Calculations on Tl2Co3ScF12 (space group C2/m, No. 12) with r2SCAN+U yield a magnetisation of 0.13 T and a spin polarisation at Fermi level of 11 %. With r²SCAN, we obtain for Pd3AgAu (space group C2/m, No. 12) a magnetisation of 0.033 T and a spin polarisation at Fermi level of -27 %. With r2SCAN+U, we obtain for KLiPuCl5 (space group C2/c, No. 15) a magnetisation of 0.24 T. With r2SCAN+U, we obtain for Co10Ge3O16 (space group R-3m, No. 166) a magnetisation of 0.47 T.